PBEsol gives Ti2TaC (P63/mmc) (remark: doubtful: the cell is unstable against strain in DFT) an elastic constant C11 of -267.7 GPa, an elastic constant C12 of 738.3 GPa, an elastic constant C13 of 87.94 GPa, an elastic constant C33 of 299.1 GPa and an elastic constant C44 of 12.68 GPa.
r2SCAN gives KCl3 (R-3m) an elastic constant C11 of 10.83 GPa, an elastic constant C12 of 9.46 GPa, an elastic constant C13 of 11.06 GPa, an elastic constant C33 of 28.21 GPa and an elastic constant C44 of -1.34 GPa.
PET-OMat-S (machine-learned potential) predicts that Nb3MoCo3Al (P-6m2) has an elastic constant C11 of -442.3 GPa, an elastic constant C12 of 796.0 GPa, an elastic constant C13 of 147.8 GPa, an elastic constant C33 of 266.1 GPa and an elastic constant C44 of 15.58 GPa.
EAM (force field) gives Ti3Co4Cu (R-3m) an elastic constant C11 of 217.9 GPa, an elastic constant C12 of 101.5 GPa, an elastic constant C13 of 71.37 GPa, an elastic constant C33 of 253.3 GPa and an elastic constant C44 of 22.71 GPa.
EAM (force field) gives Pt2Ni3 (I4/mmm) (on the lattice of Pt2Ag3) an elastic constant C11 of -39.04 GPa, an elastic constant C12 of -123.8 GPa, an elastic constant C13 of -181.6 GPa, an elastic constant C33 of -272.7 GPa and an elastic constant C44 of 8.80 GPa.
PBEsol gives InCu2Sb (P4/mmm) (remark: doubtful: the cell is unstable against strain in DFT) an elastic constant C11 of 87.91 GPa, an elastic constant C12 of 105.9 GPa, an elastic constant C13 of 48.06 GPa, an elastic constant C33 of 149.0 GPa and an elastic constant C44 of -6.21 GPa.
PBEsol predicts that Hf3Nb3Ru4Ir2 (P4/mmm) (remark: doubtful: the cell is unstable against strain in DFT) has an elastic constant C11 of 332.4 GPa, an elastic constant C12 of 195.4 GPa, an elastic constant C13 of 177.8 GPa, an elastic constant C33 of 354.0 GPa and an elastic constant C44 of 74.57 GPa.
MACE-MPA-0 (machine-learned potential) predicts that Fe4Ni8In3Ga (Pm-3m) has an elastic constant C11 of 148.5 GPa, an elastic constant C12 of 148.5 GPa and an elastic constant C44 of 85.58 GPa.
MACE-MPA-0 (machine-learned potential) predicts that LaPb (Pm-3m) (on the lattice of LaIn) has an elastic constant C11 of 23.23 GPa, an elastic constant C12 of 68.85 GPa and an elastic constant C44 of 6.31 GPa.
PET-OMat-S (machine-learned potential) gives SrP6 (Pm-3m) an elastic constant C11 of 20.86 GPa, an elastic constant C12 of 25.90 GPa and an elastic constant C44 of -25.38 GPa.
rev-vdW-DF2 gives TeF6 (Im-3m) (at 6 GPa) an elastic constant C11 of 149.6 GPa, an elastic constant C12 of 11.17 GPa and an elastic constant C44 of -9.63 GPa.
r2SCAN predicts that CoNiMn2 (P-6m2) has an elastic constant C11 of 461.1 GPa, an elastic constant C12 of 252.7 GPa, an elastic constant C13 of 157.7 GPa, an elastic constant C33 of 548.6 GPa, a Poisson's ratio (Hill average) of 0.308 and a longitudinal speed of sound in a polycrystal of 7.051 km/s.
PET-OMat-S (machine-learned potential) gives NiRu (Pm-3m) (remark: doubtful: the cell is unstable against strain in DFT) an elastic constant C11 of 239.5 GPa, an elastic constant C12 of 266.1 GPa and an elastic constant C44 of 178.6 GPa.
MACE-MPA-0 (machine-learned potential) gives TiV2Mo (Fm-3m) an elastic constant C11 of 260.8 GPa, an elastic constant C12 of 134.8 GPa and an elastic constant C44 of -7.94 GPa.
r2SCAN predicts that CaSc2Te4 (I422) (remark: doubtful: the cell is unstable against strain in DFT) has an elastic constant C11 of 17.41 GPa, an elastic constant C12 of 33.13 GPa, an elastic constant C13 of 12.84 GPa, an elastic constant C33 of 82.33 GPa and an elastic constant C44 of -6.26 GPa.
MACE-MPA-0 (machine-learned potential) predicts that TiV2Mn (Fm-3m) has an elastic constant C11 of 241.8 GPa, an elastic constant C12 of 95.88 GPa and an elastic constant C44 of -15.33 GPa.
MACE-MPA-0 (machine-learned potential) predicts that Ca2LuNi7P3 (I-4m2) (fixed Ca2LuPt7P3 cell) has an elastic constant C11 of 3.92 GPa, an elastic constant C12 of -102.2 GPa, an elastic constant C13 of -46.50 GPa, an elastic constant C33 of -0.14 GPa and an elastic constant C44 of -12.32 GPa.
PBEsol gives Fe7Al (Fm-3m) (remark: doubtful: the cell is unstable against strain in DFT) an elastic constant C11 of 46.63 GPa, an elastic constant C12 of 92.65 GPa and an elastic constant C44 of 75.09 GPa.
PET-OMat-S (machine-learned potential) predicts that Mn7Ni (Im-3m) has an elastic constant C11 of 35.58 GPa, an elastic constant C12 of 37.12 GPa and an elastic constant C44 of 100.9 GPa.
rigid-ion Morse (force field) predicts that Ba2Al2O5 (P4/mmm) has an elastic constant C11 of 159.1 GPa, an elastic constant C12 of 160.9 GPa, an elastic constant C13 of 71.05 GPa, an elastic constant C33 of 202.7 GPa and an elastic constant C44 of 69.05 GPa.
SevenNet-0 (machine-learned potential) gives LaNbS4 (I41/a) (remark: doubtful: the cell is unstable against strain in DFT) an elastic constant C11 of 77.03 GPa, an elastic constant C12 of 47.64 GPa, an elastic constant C13 of 40.62 GPa, an elastic constant C33 of 66.92 GPa and an elastic constant C44 of 12.92 GPa.
PBEsol predicts that BaLa5O8 (I-4) (remark: doubtful: the cell is unstable against strain in DFT) has an elastic constant C11 of 129.8 GPa, an elastic constant C12 of 100.9 GPa, an elastic constant C13 of 89.46 GPa, an elastic constant C33 of 200.5 GPa and an elastic constant C44 of 30.45 GPa.
PBEsol gives RbCl3 (R-3m) (on the lattice of KCl3) an elastic constant C11 of 14.43 GPa, an elastic constant C12 of 17.05 GPa, an elastic constant C13 of 16.24 GPa, an elastic constant C33 of 23.81 GPa and an elastic constant C44 of -2.01 GPa.
r2SCAN gives LaAlS3 (R-3c) (remark: doubtful: the cell is unstable against strain in DFT) an elastic constant C11 of 137.2 GPa, an elastic constant C12 of 86.67 GPa, an elastic constant C13 of 54.24 GPa, an elastic constant C33 of 132.7 GPa and an elastic constant C44 of -14.68 GPa.
r2SCAN predicts that LuPd2Sb (Fm-3m) (remark: doubtful: the cell is unstable against strain in DFT) has an elastic constant C11 of 109.3 GPa, an elastic constant C12 of 129.8 GPa and an elastic constant C44 of 49.61 GPa.
PET-MAD-S 1.6 (machine-learned potential) gives In2Ga3N2Sb3 (R3m) an elastic constant C11 of 51.71 GPa, an elastic constant C12 of 73.34 GPa, an elastic constant C13 of 46.63 GPa, an elastic constant C33 of 126.8 GPa and an elastic constant C44 of 22.67 GPa.
SevenNet-l3i5 (machine-learned potential) predicts that ErLa2O4Cl (P4/mmm) (remark: not the ground state) has an elastic constant C11 of 142.7 GPa, an elastic constant C12 of 53.78 GPa, an elastic constant C13 of 16.57 GPa, an elastic constant C33 of 65.69 GPa and an elastic constant C44 of -7.09 GPa.
PBEsol predicts that LiAlS2 (R-3m) (remark: doubtful: the cell is unstable against strain in DFT) has an elastic constant C11 of 112.4 GPa, an elastic constant C12 of 30.31 GPa, an elastic constant C13 of 20.36 GPa, an elastic constant C33 of 189.5 GPa and an elastic constant C44 of -17.62 GPa.
r2SCAN gives RbNbO3 (R3m) (remark: doubtful: the cell is unstable against strain in DFT) an elastic constant C11 of 203.0 GPa, an elastic constant C12 of 64.49 GPa, an elastic constant C13 of 33.55 GPa, an elastic constant C33 of 205.1 GPa and an elastic constant C44 of 24.16 GPa.
CHGNet 0.3.0 (machine-learned potential) predicts that CuB2SiO6 (R-3) has an elastic constant C11 of 302.5 GPa, an elastic constant C12 of 132.3 GPa, an elastic constant C13 of 48.44 GPa, an elastic constant C33 of 171.9 GPa and an elastic constant C44 of 5.27 GPa.
rev-vdW-DF2 predicts that WMo2S5Te (P3m1) (remark: doubtful: the smearing may have much effect on the result) has an elastic constant C11 of 211.5 GPa and an elastic constant C12 of 48.43 GPa.
SevenNet-l3i5 (machine-learned potential) gives Ir3Ge (Fm-3m) an elastic constant C11 of 172.8 GPa, an elastic constant C12 of 267.2 GPa and an elastic constant C44 of -245.8 GPa.